Task: estimate the r²SCAN+rVV10 result for a Ru atom (bonded to 6 C, and to 2 O and Mo of the surface) of intact adsorbed (benzene)(1,3-cyclohexadiene)ruthenium on Mo(110) with one threefold-site O atom per two top-layer Mo atoms (2×1 periodicity) (coverage 0.89 per nm²) (remark: partly dissociated, with a bond stretched by over 18%; at best metastable, as a reacted form is lower).
Answer: shortest Ru–C bond length 2.11 Å, longest Ru–C bond length 2.34 Å, shortest Ru–O bond length to the surface 2.19 Å, maximum bond length r_max(Ru–O_surf) 2.22 Å, Ru–Mo bond length to the surface 2.72 Å and height relative to the topmost heavy atom of the surface before adsorption 1.6 Å